Simulation summary

| Formula | Symmetry | Case | Functional | Formation energy from the elements [eV/atom] |
|---|---|---|---|---|
| AuAlZn | P4/mmm, #123 | 4/4 superlattice | DFT (PBEsol) | -0.29 |